DFT results

r2SCAN+rVV10 predicts that Bi2RaTe4 (space group Pnma) has a heat of formation of -0.77 eV/atom.
r2SCAN gives Bi2Cu4O5 (space group C2) a heat of formation of -0.83 eV/atom.